Simulation summary

orthorhombic Co$_{2}$HfCSi (Cmcm, #63), neutral missing carbon atom, 30-atom cell; SOGGA; electronic density of states near the Fermi level (within about 0.4 eV) 0.695 states/eV per atom